Calculated properties

1. monoclinic gallia, complex of the oxygen self-interstitial and substitutional aluminum on the gallium site, charge -1, spin 1/2, on the Ga site with 6 O at a mean 2.00 Å, about C1 symmetry, nucleus: Ga with 6 O at 1.93 to 2.19 Å, 2.49 Å from the atom with the most spin: r²SCAN on HSE06 geometries (remark: this charge is never the stable one) e²qQ/h for ⁶⁹Ga 23.0 MHz, site spin magnetisation (Voronoi-cell integration) -0.005 electrons
2. InGaZnO4 (P2/m), vacancy of In, Ga and Zn ordered in rows, charge -2, spin 1/2, on the In site with 6 O at a mean 2.19 Å, about Cs symmetry, nucleus: Ga with 5 O at 1.87 to 2.19 Å, 3.7 Å from the atom with the most spin, mean of 2 alike: DD-PBE0 on HSE06 geometries e²qQ/h for ⁶⁹Ga 10.5 MHz, site spin magnetisation (Voronoi-cell integration) -0.001 electrons
3. GaN (gallium(III) nitride), cobalt at an interstitial site, charge +2, spin 3/2, about C3v symmetry, nucleus: Ga with 4 N at 1.84 to 2.09 Å and 1 Co at 2.33 Å, 2.33 Å from the atom with the most spin, mean of 3 alike: DD-PBE0 on HSE06 geometries e²qQ/h for ⁶⁹Ga -51.0 MHz, site spin magnetisation (Voronoi-cell integration) -0.004 electrons